compound; symmetry; system; theory; result
BiYOS2; P4/nmm, tetragonal; -; r²SCAN+rVV10, averaged at 300 K; direction-averaged hole mass 0.17 mₑ
Ir2ThSi2; I4/mmm, tetragonal; -; r2SCAN; electrical resistivity of a square nanowire 8 nm wide at 300 K (r2SCAN) 21.1 micro-ohm cm
InCd5La3; P-62m, hexagonal; -; PBEsol; magnetization M 0.00 μB per atom
barium disulfide; C2/c, monoclinic; -; r2SCAN; "ε_inf 4.61; min. optical phonon freq. (Γ point) 68 cm-1; max. Gamma-point phonon frequency (incl. LO/TO splitting) 472 cm-1"
TiAu2BaS4; I222, orthorhombic; -; r2SCAN; "mass density 5.82 g/cm³; energy relative to competing phases 48 meV atom⁻¹; cohesion energy 4.39 eV per atom"
MgNi2O4; P2/m; -; r2SCAN; ΔEf -1.63 eV per atom
MgCaNa2F6; P21/c, monoclinic; -; r2SCAN; "ε_inf 1.95; min. optical phonon freq. 36 cm-1; max. Gamma-point phonon frequency (incl. LO/TO splitting) 560 cm-1"
CdPd3; I4/mmm, tetragonal; -; r²SCAN with the coupling to phonons; electronic specific heat coefficient γ calculated with r2SCAN 5.99 mJ/(mol K²)
Bi(CO3)(OH); Pna21; -; r2SCAN; ΔEf -1.31 eV per atom
Li2BAsO4; P21, monoclinic; -; r2SCAN; atomic volume 12.2 Å³ per atom
Sb2(AsO4)(PO4); Pm; -; r2SCAN; magnetization M 0.00 μB per atom
InPb3S3Br; R3m, rhombohedral; -; r²SCAN+rVV10; "mass density 6.69 g/cm³; energy relative to competing phases 50 meV atom⁻¹; cohesion energy 3.49 eV per atom"
AcGaO3; R-3c; -; HSE06; calculated lowest direct bandgap 4.98 eV
CdHgGeSe4; I-4, tetragonal; -; r²SCAN+rVV10; "mass density 6.30 g/cm³; energy relative to competing phases 0 meV atom⁻¹"
Ag2CuRb3P2; C2/m, monoclinic; temperature: 300; Boltzmann equation in r²SCAN; average lattice thermal conductivity at 300 K from the Boltzmann transport equation with r2SCAN 0.85 W/(m·K)
SbBO4; I-4, tetragonal; -; HSE06; "calculated lowest direct bandgap 5.19 eV; mass density 4.04 g/cm³; energy relative to competing phases 109 meV atom⁻¹"